non-crystalline B0.45Al0.32P0.23Ox
functional: r2SCAN
remark: a learned potential made the glass
static dielectric constant: 4.69

non-crystalline As–Sb–Se (13 at.% As, 31 at.% Sb and 56 at.% Se)
functional: r2SCAN
remark: a learned potential made the glass
static dielectric constant: 24.4

non-crystalline TiZrTeOx (Ti:Zr:Te = 60:33:7)
functional: r2SCAN
remark: a learned potential made the glass
static dielectric constant: 24.7

non-crystalline Hf0.39La0.3Ti0.18Sc0.13Ox
functional: r2SCAN
remark: a learned potential made the glass
static dielectric constant: 21.1

amorphous Hf59Al41 oxynitride with 9% N
functional: r2SCAN
remark: a learned potential made the glass
static dielectric constant: 15.9

non-crystalline Si-Al-B-O-N (cation ratio Si:Al:B = 66:22:12, N/(N+O) = 0.18)
functional: r2SCAN
remark: a learned potential made the glass
static dielectric constant: 5.11

non-crystalline Ge–Sb–Se (13 at.% Ge, 15 at.% Sb and 72 at.% Se)
functional: r2SCAN
remark: a learned potential made the glass
static dielectric constant: 12.4

non-crystalline Zn0.62Sn0.33W0.05Ox
functional: r2SCAN
remark: a learned potential made the glass
static dielectric constant: 14.9

non-crystalline Si-Ca-B-O-N (cation ratio Si:Ca:B = 38:35:27, N/(N+O) = 0.19)
functional: r2SCAN
remark: a learned potential made the glass
static dielectric constant: 7.94

non-crystalline AlSrOx (Al:Sr = 81:19)
functional: r2SCAN
remark: a learned potential made the glass
static dielectric constant: 8.75

amorphous Si13Ge5Se82
functional: r2SCAN
remark: a learned potential made the glass
static dielectric constant: 7.05

non-crystalline Zr-Hf-O-N (cation ratio Zr:Hf = 88:12, N/(N+O) = 0.16)
functional: r2SCAN
remark: a learned potential made the glass
static dielectric constant: 26.0

non-crystalline Ga0.57Zn0.43Ox
functional: r2SCAN
remark: a learned potential made the glass
static dielectric constant: 11.3

amorphous B41H40N19 at 2.139 g/cm³
functional: r2SCAN
remark: a learned potential made the glass
static dielectric constant: 7.42

non-crystalline Ge–Te–Se–S (26 at.% Ge, 38 at.% Te, 18 at.% Se and 18 at.% S)
functional: r2SCAN
remark: a learned potential made the glass
static dielectric constant: 13.1

non-crystalline Si0.54Ba0.23Al0.12Mg0.11Ox
functional: r2SCAN
remark: a learned potential made the glass
static dielectric constant: 7.54

non-crystalline silicon-carbon-nitrogen (44 at.% Si, 28 at.% C and 28 at.% N, density 2.379 g/cm³)
functional: r2SCAN
remark: a learned potential made the glass
static dielectric constant: 8.76

non-crystalline Ge–As–S (20 at.% Ge, 49 at.% As and 31 at.% S)
functional: r2SCAN
remark: a learned potential made the glass
static dielectric constant: 12.2

non-crystalline Si-Y-O-N (cation ratio Si:Y = 77:23, N/(N+O) = 0.17)
functional: r2SCAN
remark: a learned potential made the glass
static dielectric constant: 7.94

non-crystalline La0.64Zr0.36Ox
functional: r2SCAN
remark: a learned potential made the glass
static dielectric constant: 27.0

amorphous Sn14As5Se72Te9
functional: r2SCAN
remark: a learned potential made the glass
static dielectric constant: 11.7

non-crystalline Ge–As–Se (15 at.% Ge, 7 at.% As and 78 at.% Se)
functional: r2SCAN
remark: a learned potential made the glass
static dielectric constant: 7.92

non-crystalline Sn0.44Al0.34In0.22Ox
functional: r2SCAN
remark: a learned potential made the glass
static dielectric constant: 13.0

non-crystalline Si-Zr-O-N (cation ratio Si:Zr = 93:7, N/(N+O) = 0.65)
functional: r2SCAN
remark: a learned potential made the glass
static dielectric constant: 8.01

non-crystalline La0.6Hf0.23Sc0.17Ox
functional: r2SCAN
remark: a learned potential made the glass
static dielectric constant: 24.4

non-crystalline Si0.58Mg0.42Ox
functional: r2SCAN
remark: a learned potential made the glass
static dielectric constant: 6.23

non-crystalline Ge–Sb–Se (49 at.% Ge, 18 at.% Sb and 33 at.% Se)
functional: r2SCAN
remark: a learned potential made the glass
static dielectric constant: 25.8

non-crystalline Al0.57Si0.36Ca0.07Ox
functional: r2SCAN
remark: a learned potential made the glass
static dielectric constant: 6.35

non-crystalline Si0.52Y0.37Al0.11Ox
functional: r2SCAN
remark: a learned potential made the glass
static dielectric constant: 8.84

non-crystalline Zr-Hf-O-N (cation ratio Zr:Hf = 64:36, N/(N+O) = 0.08)
functional: r2SCAN
remark: a learned potential made the glass
static dielectric constant: 22.1

non-crystalline Zn0.49Zr0.28Ga0.16Sn0.07Ox
functional: r2SCAN
remark: a learned potential made the glass
static dielectric constant: 17.2

amorphous Zr57Al32Nb11 oxide
functional: r2SCAN
remark: a learned potential made the glass
static dielectric constant: 19.6